DFT results

rhombohedral Be2BO3H (R-3c, #167) (biaxial ε_∥ = +1.5%, (0001) plane) was studied in DFT-r2SCAN, where its electron effective mass m* equals 1.36 m_0. Within DFT-r2SCAN, orthorhombic Cu4ZnHgSn2Se4Te4 (Amm2, #38) is found to have a near-Fermi-level density of states (DOS, window half-width ≈ 0.4 eV) of 0.158 states/eV per atom. Within DFT-PBEsol, rhombohedral Hf2Mn3Ir (R-3m, #166) (magnetic ordering: UUD) is found to have a magnetic moment per atom of 0.25 μ_B/atom. Within OFR2, tetragonal dialuminum monoxide (I4_1/amd, #141) is found to have a near-Fermi-level density of states (DOS, window half-width ≈ 0.2 eV) of 0.041 states/eV per atom. monoclinic Mg2PbHg9S6Te6 (Cm, #8) was studied in PET-OMAD-S (machine-learned potential), where its modulus of rigidity (Hill average) equals 9.78 GPa, its Hill Young's modulus E_H equals 27.25 GPa, its Poisson's ratio (Hill) equals 0.393, its polycrystalline longitudinal sound velocity equals 2.833 km/s, its aggregate shear-wave velocity V_S equals 1.188 km/s and its Debye temperature (elastic) equals 128.5 K. Within BEEF-vdW, tetragonal YTiGe (I4/mmm, #139) is found to have a near-Fermi-level density of states (DOS, window half-width ≈ 0.2 eV) of 0.708 states/eV per atom, a spin polarisation near the Fermi level of 5.28 % and a max. atomic spin moment m_s of 0.803 Bohr magnetons. tetragonal Ru2CoAl3 (P4/mmm, #123) was studied in DFT-PBEsol, where its formation energy equals -0.62 eV/atom. orthorhombic H5NCl2 (Imm2, #44) was studied in r2SCAN+D3(BJ), where its average volume per atom equals 13.6 Å^3/atom. tetragonal CaAg6Ge2 (P4/mmm, #123) (biaxial ε_∥ = +2%, (001) plane) was studied in DFT-PBEsol, where its near-Fermi-level density of states (DOS, window half-width ≈ 0.2 eV) equals 0.272 states/eV per atom, its total energy per atom referenced to zero strain equals 3.680 meV atom⁻¹ and its mean biaxial stress (tension positive) equals 1.549 GPa. MgZrPd2 (Cmmm) (+4.5% biaxial strain in the (100) plane, other dimensions held) was studied in DFT (LDA), where its near-Fermi-level density of states (DOS, window half-width ≈ 0.2 eV) equals 0.691 states/eV per atom. monoclinic C10H8I2N2Pt (C2/c, #15) was studied in rVV10 (remark: doubtful), where its electron effective mass m* equals 2.73 m_0. triclinic C4H4GaI3N2 (P-1, #2) (biaxial ε_∥ = +1.6%, (001) plane) was studied in HSE06+D3(BJ) (remark: doubtful), where its m_h* (harmonic average over directions) equals 1.954 m_0.